First-principles data

r2SCAN+U run on tetragonal PdMnCs₂Cl₆ (space group P4/mmm, tetragonal) finished: mean atomic volume = 26.1 Å³/atom
DFT (PBE) run on Sr2Mg2Pd6Pt3Al6 (space group R-3m) finished: mean atomic volume = 17.7 Å³/atom
DFT (r2SCAN) run on orthorhombic AlLuCaO₄ (space group Aem2, orthorhombic) finished: mean atomic volume = 11.0 Å³/atom
r2SCAN+rVV10 run on Rb2Lu2TeS3 (space group R3m) finished: mean atomic volume = 27.9 Å³/atom